First-principles data

ωB97M-V//ωB97X-D3(BJ) predicts that the Ta(SH)$_3$⁺ + SH + 2e⁻ channel in electron ionization of gas-phase Ta(SH)$_4$ (remark: not checked against measurements) has a thermochemical threshold energy at 0 K of 10.79 eV.

ωB97X-D3(BJ) predicts that gaseous BeI⁻ (singlet, anion of: beryllium monoiodide) has a Be-I distance of 2.466 Å.

ωB97X-D3(BJ) gives gaseous Ni(CO)(PMe3)⁺ (doublet, cation of: carbonyl(trimethylphosphine)nickel) a zero-point energy of 3.362 eV.

ωB97X-D3(BJ) gives the vapor-phase ligand metathesis of WF$_6$ with BCl$_3$ giving WClF$_5$ and BCl$_2$F a W-F distance (reacting bond in the first reactant) of 1.84 Å, a W-F Mayer bond order (reacting bond in the first reactant) of 1.09, a Hirshfeld charge on the W in the first reactant of 0.99 e, a B-Cl distance (reacting bond in the second reactant) of 1.74 Å, a B-Cl Mayer bond order (reacting bond in the second reactant) of 1.33 and a Hirshfeld charge on the B in the second reactant of 0.16 e.

HSE06//r²SCAN+rVV10 predicts that the reaction OH(surface) + HF(g) → F(surface) + H2O(g) on Si(100)-(2×1) slab, one OH plus one H per dimer, every OH on the same row side, after F substitution of 2.5 OH per square nanometre (A = 1.18 nm² per surface cell) (remark: r2SCAN+rVV10 missed its lab check on metals) has a mean reaction energy (from zero up to this coverage) of -0.36 eV and a mean reaction energy (from 1.7 per nm² up to this coverage) of -0.35 eV.

LAK ΔSCF on r²SCAN geometries predicts that an O atom (of a hydroxyl; neighbours Ga at 1.85 Å (which has 4 O), Ga at 1.97 Å (4 O); H at 0.984 Å; 0.98 Å from the defect) at interstitial H (charge -1; as a hydroxyl; nearest metals Ga at 2.5 Å, Ga at 2.5 Å, Zn at 2.9 Å, Ga at 3.0 Å and Ga at 3.2 Å) in amorphous Ga-Zn oxide (Ga:Zn = 2:1) (remark: a learned potential made the glass; metals trap two of the electrons, and in HSE06 such forms are almost never as stable as charge +1; includes a lasting rearrangement of the glass; without the cell's charged background, about 0.2 eV higher per unit of positive charge) has a core-level O 1s binding-energy shift (relative to its element's mean in the defect-free film) of 1.65 eV.

LAK on r²SCAN geometries predicts that an O atom (bonded to 2 In and 1 Ga; 3.42 Å from the defect) at an O vacancy holding one H (charge -1; as H on metal; the missing O was bonded to 1 In and 2 Zn; nearest metals In at 1.7 Å, Zn at 1.8 Å, Zn at 1.9 Å, Zn at 2.5 Å and Zn at 3.2 Å) in amorphous InGaZnO4 of low density (5.24 g/cm³) (remark: such values missed their lab check; a learned potential made the glass; metals trap two of the electrons, and in HSE06 such forms are almost never as stable as charge +1) has a quadrupole coupling C_Q of ¹⁷O of 5.21 MHz.

ωB97M-V/SMD//B3LYP-D4 gives OH⁻-induced splitting of GeH(SiH$_3$)$_2$-SiH$_3$ (SiGe model cluster) at its Ge–Si bond under aqueous conditions (3 additional explicit water molecules, 1 M etchant, direct pathway without adduct formation) (remark: this method missed its lab check; ωB97M-V's barriers for Ge and SiGe are far above those from measured etch rates) a gas-phase electronic part of the Gibbs energy barrier at 25 °C of 14.4 kJ/mol, a continuum solvation part of the Gibbs energy barrier at 25 °C of 63.2 kJ/mol, a zero-point part of the Gibbs energy barrier at 25 °C of -3.7 kJ/mol, a thermal enthalpy part of the Gibbs energy barrier at 25 °C of -0.8 kJ/mol and an entropic (-TΔS) part of the Gibbs energy barrier at 25 °C of 54.3 kJ/mol.

DD-r²SCAN + one-dimensional multiphonon theory with HSE06 coupling predicts that Y on Hf's site in HfO2 (space group Pca21) (net spin 1 μB at charge 0 and 0 μB at charge -1) (remark: the same atoms are lower as another defect; from an extrapolated curve; near or past the s-wave limit, so it only shows fast capture; such values missed their lab check badly, and real capture can be far faster) has a direct multiphonon capture cross-section at 300 K (hole capture at charge -1) of 5e-13 cm².

DFT-r2SCAN predicts that Ag-for-W substitution in amorphous WN (averaged over sites) (remark: not checked against measurements; a learned potential made the glass; only 2 sites gave a value; sites were chosen for an easy hop of the host's atom) has a barrier to hop into a neighbouring W vacancy of 0.09 eV.

PBE0-D3(BJ)//ωB97X-D3(BJ) gives the gas-phase dissociative electron attachment e⁻ + Mo(NtBu)Br2 → MoBr2 + NtBu⁻ (remark: not checked against measurements) a thermochemical threshold energy at 0 K of 4.59 eV.

r²SCAN with semicore states predicts that a Zn atom (bonded to 4 O at 1.93 to 2.03 Å) in amorphous 1:2:1 indium-gallium-zinc oxide (pristine structure from quench run 4) (remark: such values missed their lab check; a learned potential made the glass) has a quadrupole coupling C_Q of ⁶⁷Zn of 37.7 MHz.

optB86b-vdW predicts that the AbA CaC AbA CaC AbA stacking polytype of 5-layer MoS$_2$ (stacking sequence read from the bottom up, capital letters denote anions) (remark: not checked against measurements) has a spacing between the facing atomic planes of layers 1 and 2 (from the bottom) of 3.035 Å, a spacing between the facing atomic planes of layers 2 and 3 (from the bottom) of 3.034 Å, a spacing between the facing atomic planes of layers 3 and 4 (from the bottom) of 3.034 Å and a spacing between the facing atomic planes of layers 4 and 5 (from the bottom) of 3.035 Å.

harmonic transition-state theory on optB88-vdW//rev-vdW-DF2 gives the carbon-depositing step CHNC* → HCN* + C* on the (111) face of molybdenum (remark: the same calculation in rev-vdW-DF2 missed its lab check on barriers) a log10 of the forward rate constant in s⁻¹ (200 °C) of 3.0, a log10 of the forward rate constant in s⁻¹ (300 °C) of 4.8, a log10 of the forward rate constant in s⁻¹ (400 °C) of 6.0 and a log10 of the backward rate constant in s⁻¹ (300 °C, per site at unit coverages) of -0.6.

ωB97M-V//ωB97X-D3(BJ) predicts that gaseous TiF2(NMe2) (name: (dimethylamido)difluorotitanium) (remark: not checked against measurements) has a vertical ionization energy of 7.82 eV, an adiabatic ionization energy of 7.59 eV and a vertical electron affinity of 0.35 eV.

DD-r²SCAN gives Si$_\text{i}$ in 4H-SiC (spin magnetic moments of 0 and 1 μB in charge states +4 and +3, respectively, metastable in charge state +4) (remark: one charge is never the lowest (negative U); an unsure charge correction) a mass-weighted displacement ΔQ between the charge states (+4/+3) of 1.06 amu^½ Å and a largest displacement of an atom between the charge states (+4/+3) of 0.12 Å.

ωB97X-D3(BJ) gives the activated complex of the gas-phase reaction in which Si$_2$H$_6$ silylates IrH(CO)$_4$ to yield Ir(SiH$_3$)(CO)$_4$ and SiH$_4$ (singlet PES) a Ir-H distance (breaking bond) of 1.68 Å, a Ir-H Mayer bond order (breaking bond) of 0.48, a Si-Si distance (breaking bond) of 2.55 Å, a Si-Si Mayer bond order (breaking bond) of 0.70, a Ir-Si distance (forming bond) of 2.51 Å and a Ir-Si Mayer bond order (forming bond) of 0.50.

HSE06 on r²SCAN geometries gives Bi-doped GaAs (F-43m, 6.25% of As sites substituted, 1.4×10²¹ cm⁻³) (periodic neutral impurities, r2SCAN lattice of the undoped host, spin-orbit coupling neglected) (remark: not checked against measurements) a number of free carriers per dopant in the host's bands of 0.00, a calculated band gap of the undoped host of 1.300 eV and a calculated gap between the doped cell's filled and empty bands (at the sampled k-points) of 1.191 eV.

r²SCAN ΔSCF gives a nearest-neighbor F$_\text{O}$–C$_\text{Si}$ pair in quartz (SiO$_2$) (space group P3$_2$21) (charge +1, atom: O with 1 C at 1.28 Å and 1 Si at 1.71 Å, 1.3 Å from the defect) (remark: such values missed their lab check) a core-level O 1s binding-energy shift (relative to the perfect crystal) of 2.89 eV, an initial-state part of the O 1s shift (relative to the perfect crystal) of 3.00 eV and a final-state (screening) part of the O 1s shift (relative to the perfect crystal) of -0.11 eV.

DFT-r2SCAN predicts that S trapped at a vacancy of Si in RuSi (space group Pm-3m) (S next to 8 Ru and 5 Si, including the vacancy's formation, S taken from S2 gas, removed Si referred to the pure element) (remark: not checked against measurements) has a solution energy (without zero-point energy) of 2.03 eV and a solution energy (with zero-point energy) of 2.05 eV.

transition-state theory on r²SCAN+rVV10 gives the reaction MoO2Cl2 → MoO2Cl* + Cl* at a full inhibitor layer of acetylacetone (enol) (bound by Hacac → C5H7O2* + H*; 2.6 per nm²) on bare C54 TiSi$_2$(001) surface (at a gas pressure of 10 Pa, in a 1.57 nm² simulation cell) (remark: not checked against measurements; from a constrained structure, not a true saddle; other bonds change too; the adsorbed precursor is ionized, so this holds only at about one per cell; the inhibitors move aside, over an unknown barrier; the product can fall back, so it assumes a further step that takes 1 s; the slab has a lower form; the top may be a constrained point on the way into the layer; with estimated vibrations) a log10 of the net rate per site in s⁻¹, ignoring competing reactions (250 °C) of 3.5, a log10 of the net rate per site in s⁻¹, ignoring competing reactions (400 °C) of -0.3 and a log10 of the net rate per site in s⁻¹, ignoring competing reactions (550 °C) of -2.8.

HSE06 on r²SCAN+rVV10 geometries predicts that antipolar orthorhombic (Pbca) Hf0.5Zr0.5O2 with Gd on 12.5% of the cation sites and Ta on 12.5% of the cation sites (stress-free, one quasi-random Hf12Zr12Gd4Ta4O64 cell) (remark: not checked against measurements; 4f levels left out) has a highest filled level relative to the polar Pca21 phase's (aligned at the anions) of 0.00 eV and a lowest empty level relative to the polar Pca21 phase's (aligned at the anions) of -0.16 eV.

r²SCAN+rVV10 predicts that the reaction Hf(MeCp)2Me(OMe) → C14H19HfO* + H* (by C-H scission; Hf(MeCp)2Me(OMe) = methoxo(methyl)bis(methylcyclopentadienyl)hafnium) at a full inhibitor layer of acetylacetone (enol) (bound by Hacac → C5H7O2* + ½ H2; 2.5 per nm²) on bare Ru(0001) surface (slab cell with a surface area of 1.57 nm²) (remark: not checked against measurements) has a transition-state energy (relative to the separated reactants) of 0.70 eV, an activation barrier (from the adsorbed state) of 1.71 eV, a shift of the transition-state energy by the inhibitor (inhibited less uninhibited surface, each at its best site) of 3.03 eV and a reaction energy (from the separated reactants to the adsorbed products) of 0.42 eV.

DFT-r2SCAN predicts that wurtzite-type Ga$_{0.75}$Sc$_{0.25}$N with gadolinium substituted on 8.33% of the cation sites (stress-free, single Ga$_{32}$Sc$_{12}$Gd$_4$N$_{48}$ special quasirandom structure, lowest-barrier path found without constraints for polarization reversal in 48 formula units) (remark: not checked against measurements) has a switching barrier of 74.6 meV per formula unit.

r²SCAN+rVV10 gives a surface Si atom (bonded to 3 N, and to P of the adsorbate; 0.1 Å below the adsorbate-free surface's top heavy atom) beside reacted PH3 (split into PH2 (on Si) and H (on N)) on bare β-Si$_3$N$_4$ (0001) surface (adsorbate coverage of 0.67 per nm²) (remark: the surface is metastable, as it has a lower form; other products may be lower) a shortest bond length Si-N of 1.64 Å, a longest bond length Si-N of 1.84 Å and a bond length Si-P (to the adsorbate) of 2.27 Å.

B2GP-PLYP-D3(BJ)//ωB97X-D3(BJ) gives the gas-phase dissociative electron attachment e⁻ + Sb(iPr)Cl2 → Sb(iPr)Cl + Cl⁻ (remark: not checked against measurements) a thermochemical threshold energy at 0 K of -0.07 eV.

LAK on r²SCAN geometries predicts that an O atom (bonded to 2 In and 2 Zn; 3.57 Å from the defect) at an O vacancy holding two H (charge 0; as two H on metals; the missing O was bonded to 1 In and 3 Zn; nearest metals Zn at 1.9 Å, Zn at 2.1 Å, In at 2.1 Å, Zn at 2.8 Å and Zn at 3.3 Å) in amorphous 3:1:1 indium-gallium-zinc oxide (remark: such values missed their lab check; a learned potential made the glass) has a quadrupole coupling C_Q of ¹⁷O of -1.53 MHz.

a collision-limit estimate on PBE0-D3(BJ) gives the gas-phase reaction AlMe3(NH3) → AlMe3 + NH3 (remark: not checked against measurements) a log10 of an upper bound on the high-pressure rate constant in s⁻¹ (200 °C) of 6.8, a log10 of an upper bound on the high-pressure rate constant in s⁻¹ (300 °C) of 8.5 and a log10 of an upper bound on the high-pressure rate constant in s⁻¹ (400 °C) of 9.8.

transition-state theory on rev-vdW-DF2//r²SCAN+rVV10 gives the reaction Mo(MeCp)(CO)2(NO) → O* + C8H7MoNO2* (Mo(MeCp)(CO)2(NO) = dicarbonyl(methylcyclopentadienyl)(nitrosyl)molybdenum) on bare Cu(111) surface (at a gas pressure of 10 Pa, in a 0.88 nm² simulation cell) (remark: this method missed its lab check on sticking probabilities; with estimated vibrations) a log10 of the net rate per site in s⁻¹, ignoring competing reactions (150 °C) of -3.2, a log10 of the net rate per site in s⁻¹, ignoring competing reactions (250 °C) of -3.0, a log10 of the net rate per site in s⁻¹, ignoring competing reactions (350 °C) of -2.9 and a log10 of the net rate per site in s⁻¹, ignoring competing reactions (450 °C) of -3.9.

transition-state theory on rev-vdW-DF2//r²SCAN+rVV10 predicts that the reaction O-[C6H11]* + Hf(NMe2)4 → O-Hf(NMe2)3* + [C6H11]NMe2 (Hf(NMe2)4 = tetrakis(dimethylamido)hafnium) at a full inhibitor layer of 3-hexyne (bound by hexyne + H* → C6H11*; 2.7 per nm²) on amorphous TiO$_2$ with 4.1×10¹⁴ OH/cm² (at a gas pressure of 10 Pa, in a 1.46 nm² simulation cell) (remark: not checked against measurements; one patch of a glass that a learned potential made; with estimated vibrations) has a log10 of the net rate per site in s⁻¹, ignoring competing reactions (150 °C) of -12.8, a log10 of the net rate per site in s⁻¹, ignoring competing reactions (250 °C) of -11.6 and a log10 of the net rate per site in s⁻¹, ignoring competing reactions (350 °C) of -10.8.

PBE0-D3(BJ) gives the gas-phase reaction Co(MeCp)(cod) + H2 → CoH(cod) + MeCpH (cod: 1,5-cyclooctadiene) (remark: not checked against measurements; a ground state's spin is unsure) a reaction enthalpy at 298 K of 193.1 kJ/mol and a reaction entropy at 298 K and 1 bar of 116 J/(mol K).

r²SCAN+rVV10 gives a free-standing ZrO$_2$ slab (parent phase: polar orthorhombic Pca21, orientation: (100), cation layers: 2) (polar axis: c, adsorbates: none) (remark: not checked against measurements; the film left that phase as it relaxed, and what it became depends on the search) a mean bond length of O bound to 2 cations (at the surface) of 2.01 Å and a mean Bader charge of O bound to 2 cations (at the surface) of -1.30 e.